DFT results

Crystal & Symmetry & Case & observed & Functional & Remark & Result \\
\hline
Li2ZrI6 & R-3 & - & - & HSE06+D3 & - & net spin moment 0.0 μB per atom \\
LiBaN & P42/mmc & (001) slab & - & r2SCAN & - & electron work function 2.5 eV \\
KSnBr2F & P21/m & - & - & rev-vdW-DF2 & - & E_f -1.7 eV atom⁻¹ \\
orthorhombic dicobalt phosphide & - & NSP calculation & Co2P (Pnma): formation enthalpy = -45 kcal/mol (298 K) & r2SCAN & - & E_f -0.4 eV atom⁻¹ \\
KBi5Nb4O18 & Cm & (151) slab & - & r2SCAN+rVV10 & from the mean of two unlike faces & ionization potential (semilocal DFT) 6.77 eV; semi-local DFT electron affinity (EA) 3.65 eV \\
Hf7WO16 & Fm-3m & - & - & r2SCAN0 & - & E_f -3.6 eV atom⁻¹ \\
Zr3PbC & Cmcm & (010) slab & - & r2SCAN+rVV10 & - & surface energy σ 1.7 J/m² \\
EuMn7O12 & Im-3 & - & - & r2SCAN & - & V/N 10 Å^3/atom \\
Fe3GaAl2 & P63/mmc & (10-12) slab & - & r2SCAN & - & surface energy σ 1.6 J/m² \\
Hf7Ti(CN2)16 & C2 & - & - & DD-r2SCANH with spin-orbit coupling & - & theoretical band gap 3.8 eV \\
CaYMg6 & P4/mmm & (113) slab & - & r2SCAN & - & surface energy σ 0.9 J/m² \\
Bi2MoO6 & Aea2 & silicon in an interstitial position & - & r2SCAN, against HSE06's band edges & - & distance of the deepest charge transition level from the closer band edge 1.08 eV \\
NaCuTiS3 & Pnma & - & - & r2SCANh & - & theoretical smallest valence-to-conduction band separation at the same k-point 0.91 eV; volumetric mass density 3.48 g/cm³; signed distance to the hull of all other phases (positive above) -14 meV per atom \\
Y3HfIr4 & P4/mmm & compare: mixture & - & LDA & - & DFT-LDA atomic volume 18.40 Å^3/atom; E_f (LDA) -0.827 eV atom⁻¹ \\
HfBi & P4/nmm & scheme: MBD-FI, parts: layers & - & HSE06 without dispersion (on r2SCAN+rVV10's structures) & - & exfoliation energy (HSE06, no vdW correction) 7.1 meV/Å² \\
Mg6MnO8 & Fm-3m & - & - & r2SCAN & - & net spin moment 0.0 μB per atom \\